Computed values

RPBE predicts that intergranular diffusion of Cu along the Σ5 (310)[001] symmetrical tilt boundary in fcc Ir (remark: the same calculation in r2SCAN missed its lab check) has an energy of the substitutional Cu above the most stable state of Cu there of 0.00 eV, an energy of the pair of substitutional Cu and a vacancy on Ir sites above the most stable state of Cu there of 1.23 eV and an energy of the Cu interstitial or interstitialcy above the most stable state of Cu there of 0.58 eV.

RPBE predicts that Cu diffusion along the Rh(111)/N-terminated TiN(111) coincidence interface (16:13 lattice match, 13.9° rotation, strains of -0.4% and -0.4% in TiN) (remark: the same calculation in r2SCAN missed its lab check; an idealized interface) has an energy of the substitutional Cu above the most stable state of Cu there of 0.00 eV and an energy of the pair of substitutional Cu and a vacancy on Rh sites above the most stable state of Cu there of 0.33 eV.